Calculations on trigonal Fr2LiGaF6 [No. 164] with HSE yield a theoretical least direct gap of 8.26 eV, a theoretical band gap with spin-orbit coupling of 7.73 eV and a theoretical least direct gap with spin-orbit coupling of 7.73 eV.
With r²SCAN, we obtain for orthorhombic La6AuGe2 [No. 71] a theoretical band gap of 0.0 eV.
With HSE, we obtain for orthorhombic Ca3Ru2O7 [No. 36] an electron mass in the lightest direction of 1.6 m_e, an electron mass in the heaviest direction of 2.9 m_e, an electron density of states mass of 1.2 m_e, an effective density of conduction states at 300 K of 3.5e+19 per cm³, a hole mass of 3.4 m_e and a hole mass in the lightest direction of 1.6 m_e.
With r²SCAN, we obtain for orthorhombic UFe6Ga6 [No. 71] a density of 8.84 g/cm³.
Calculations on monoclinic Y6Ge2PSe3 [No. 12] with r²SCAN (remark: metallic, and in good metals electrons carry most of the heat) yield a bulk over shear modulus of 1.46, a longitudinal sound speed of 5.23 km/s, a transverse sound speed of 3.13 km/s, a mean sound speed of 3.46 km/s, a Debye temperature of 355 K and a minimum lattice thermal conductivity of 0.76 W/(m K).
Calculations on Sr2NpZrS6 [P21/c] with r²SCAN+rVV10 yield a sizes of spin moments (with spin-orbit coupling, Np) of 2.74 μB.
With r²SCAN, we obtain for Y6P3Se2S [C2/m] a wavelength (dip in reflectance) of 630 nm and a reflectance (dip in reflectance) of 6 %.
Calculations on SrNiN3 [C2/m] with r²SCAN yield a gap slope with pressure of -21.2 meV/GPa, a theoretical gap slope with log volume of 0.90 eV, a theoretical least direct gap slope with log volume of 1.24 eV and a hydrostatic bulk modulus of 42.3 GPa.
With r²SCAN, we obtain for tetragonal Pd2AgAs [No. 123] a colour CIELAB (L*) of 80, a colour CIELAB (a*) of 3, a colour CIELAB (b*) of 5 and a colour CIELAB (C*) of 6.
With r²SCAN+rVV10, we obtain for monoclinic BiZr2Se6 [No. 12] a states at Fermi level with spin-orbit coupling of 0.28 per eV per atom.
With r²SCAN, we obtain for the 119Sn Mössbauer spectrum of Mg2Ga9Sn [P4/mmm] an isomer shift against CaSnO3 or SnO2 (Sn) of 2.70 mm/s, a quadrupole splitting (Sn) of -0.49 mm/s, a field gradient Vzz (Sn) of 5.87 ×10²¹ V/m² and a field gradient's asymmetry (Sn) of 0.00.
Calculations on Ca2NiVO6 [P21/m] with r²SCAN+U yield a site moments (Ni) of 1.20 μB and a site moments (V) of 0.09 μB.
With r²SCAN, we obtain for tetragonal Pd3Pt4In [No. 139] a states at the Fermi level of 1.16 per eV per atom.
Calculations on cubic Ca2Fe2O7 [No. 227] with r²SCAN+U yield a states at the Fermi level of 0.13 per eV per atom.
With r²SCAN, we obtain for hexagonal ScAgAl [No. 194] a reflectance (450 nm) of 39 %, a reflectance (550 nm) of 47 %, a reflectance (633 nm) of 58 % and a reflectance (650 nm) of 60 %.
In the lab, GdFe2 (Fd-3m) shows a saturation magnetisation of 0.51 T (MgCu2 type, 298 K). With r²SCAN, we obtain for cubic Laves phase GdFe2 a magnetisation of 0.78 T and a spin polarisation at Fermi level of 60 %.
Calculations on monoclinic NaAgZrTe3 [No. 11] with r²SCAN+rVV10 yield a nearest neighbours (Ag–Te) of 2.74 Å, a nearest neighbours (Zr–Te) of 2.85 Å and a nearest neighbours (Na–Te) of 3.24 Å.
Calculations on orthorhombic LaRu2SiC [No. 63] with r²SCAN yield a mean Bader basin volume (La) of 19.1 Å³, a mean Bader basin volume (Ru) of 17.5 Å³, a mean Bader basin volume (Si) of 14.4 Å³ and a mean Bader basin volume (C) of 11.8 Å³.
With r²SCAN+rVV10, we obtain for hexagonal GdHIBr [No. 186] an electron density of states mass of 45 m_e, an effective density of conduction states at 300 K of 7.5e+21 per cm³, a distance to the next conduction band of its spin of 0.00 eV, a hole mass of 1.1 m_e, a hole density of states mass of 2.5 m_e and an effective density of valence states at 300 K of 9.7e+19 per cm³.
Calculations on tetragonal La2Sc2Ge2O [No. 139] with r²SCAN yield an interband ε2 (0.5 eV) of 28, an interband ε2 (0.75 eV) of 15, an interband ε2 (1 eV) of 15, an interband ε2 (1.25 eV) of 15, an interband ε2 (1.5 eV) of 15 and an interband ε2 (2 eV) of 15.
Calculations on triclinic C9H6FeO8 [No. 2] with r²SCAN+rVV10 yield a shear modulus of 6.0 GPa, a Young's modulus of 15.5 GPa, a Poisson ratio of 0.29, a density of 1.83 g/cm³, a hydrostatic bulk modulus of 11.8 GPa and a universal anisotropy index of 2.0.
Calculations on monoclinic BaY2Mo4O16 [No. 15] with r²SCAN yield an electrons per atom (filled shells, O 2p) of 4.8 and a band centre from the valence band top (filled shells, O 2p) of -2.13 eV.
With r²SCAN, we obtain for orthorhombic Pb(SCN)Cl [No. 62] a mean electron effective mass of 1.80 m_e.
With r²SCAN+rVV10, we obtain for monoclinic CrV2S6 [No. 13] a hole density of states mass of 1.8 m_e, an effective density of valence states at 300 K of 5.9e+19 per cm³ and a distance to the next valence band of its spin of 0.14 eV.
With r²SCAN+rVV10, we obtain for tetragonal AgSn4Se5 [No. 87] a nearest neighbours (Ag–Se) of 2.91 Å and a nearest neighbours (Sn–Se) of 2.91 Å.
With r²SCAN+rVV10, we obtain for Sr3Te2S [P-3m1] a mean Bader basin volume (Sr) of 20.1 Å³, a mean Bader basin volume (Te) of 50.9 Å³ and a mean Bader basin volume (S) of 39.0 Å³.
Calculations on C30H24MnN4O8 [P-1] with r²SCAN+rVV10 yield a theoretical least direct gap of 1.01 eV.
With r²SCAN, we obtain for Zr4Si3Sb5 [P-4m2] a plasma frequency of 3.78 eV, a rms Fermi velocity of 6.45 ×10⁵ m/s, a resistivity times mean free path of 22.8 ×10⁻¹⁶ Ω m², a lowest plasma frequency of 1.78 eV, a highest plasma frequency of 4.45 eV and a resistivity times mean free path along best axis of 16.6 ×10⁻¹⁶ Ω m².
Calculations on rhombohedral Sr2NiPt [No. 160] with r²SCAN+rVV10 yield a log moment slope with log volume of 4.70 and a hydrostatic bulk modulus of 29.0 GPa.
With r²SCAN, we obtain for YPt3Ga2 [P6/mmm] a states at the Fermi level of 0.29 per eV per atom.
With r²SCAN, we obtain for monoclinic Ni2FeGe [No. 11] a mean Bader charge (Ni) of -0.15 e, a mean Bader charge (Fe) of 0.35 e and a mean Bader charge (Ge) of -0.05 e.
Calculations on tetragonal Sr5As3F [No. 140] with r²SCAN+rVV10 yield a mean Bader charge (Sr) of 1.41 e, a mean Bader charge (As) of -2.05 e and a mean Bader charge (F) of -0.90 e.